Computed values

At the r²SCAN-D4//ωB97X-D3(BJ) level, the dipolar dissociation (DD) channel e + Ta(CF3)Cl4 → Cl⁻ + [Ta(CF3)Cl3]⁺ + e (gas phase, rearranged cation) (remark: not checked against measurements) shows a 0 K thermochemical limit for the reaction of 6.97 eV.
According to CCSD(T)//ωB97X-D3(BJ), the gas-phase dissociative electron attachment e⁻ + CoH → Co⁻ + H (remark: not checked against measurements; spin-contaminated) has a 0 K thermochemical limit for the reaction of 1.64 eV.
At the B2GP-PLYP-D3(BJ)//ωB97X-D3(BJ) level, the gas-phase ion-pair formation e⁻ + Mo(CO)4(PH3) → Mo(CO)3(PH3)⁻ + CO⁺ + e⁻ (remark: not checked against measurements) shows a 0 K thermochemical limit for the reaction of 14.49 eV.
According to B2GP-PLYP-D3(BJ)//ωB97X-D3(BJ), the gas-phase dissociative electron attachment e⁻ + SiMe2(NCO) → SiMe2⁻ + NCO (remark: not checked against measurements) has a 0 K thermochemical limit for the reaction of 3.85 eV.
According to PBE0-D3(BJ)//ωB97X-D3(BJ), dissociative electron attachment to gas-phase Ge(OH)4 producing Ge(OH)3⁻ and OH (remark: not checked against measurements) has a 0 K thermochemical limit for the reaction of 1.92 eV.
At the PBE0-D3(BJ)//ωB97X-D3(BJ) level, the gas-phase dissociative ionization e⁻ + Si(NMe2)3 → Si(NMe2)2⁺ + NMe2 + 2 e⁻ (remark: not checked against measurements) shows a 0 K thermochemical limit for the reaction of 9.38 eV.
According to r²SCAN-D4//ωB97X-D3(BJ), the reaction MoCl4(NH2)(g) + e⁻ → MoCl3(NH2)⁻(g) + Cl(g) (remark: not checked against measurements) has a 0 K thermochemical limit for the reaction of 0.56 eV.
According to PBE0-D3(BJ)//ωB97X-D3(BJ), the process SiCl(NCO)(g) + e⁻ → Si(NCO)(g) + Cl⁺(g) + 2e⁻ (remark: not checked against measurements) has a 0 K thermochemical limit for the reaction of 17.36 eV.
According to r²SCAN-D4//ωB97X-D3(BJ), gas-phase dissociative attachment (e + GaCl2(OSiH3) → SiH3O⁻ + GaCl2) (remark: not checked against measurements) has a 0 K thermochemical limit for the reaction of 1.08 eV.
At the r²SCAN-D4//ωB97X-D3(BJ) level, the gas-phase EI fragmentation In(OAc)3 + e⁻ → [OAc]⁺ (rearrangement ion) + In(OAc)2 + 2e⁻ (remark: not checked against measurements) shows a 0 K thermochemical limit for the reaction of 11.80 eV.
At the r²SCAN-D4//ωB97X-D3(BJ) level, the gas-phase ion-pair formation e⁻ + IrCp(PMe3) → IrCp⁻ + PMe3⁺ + e⁻ (remark: not checked against measurements) shows a 0 K thermochemical limit for the reaction of 9.37 eV.
According to CCSD(T)//ωB97X-D3(BJ), the reaction YH2(OH)(g) + e⁻ → YH(OH)⁻(g) + H(g) (remark: not checked against measurements) has a 0 K thermochemical limit for the reaction of 2.05 eV.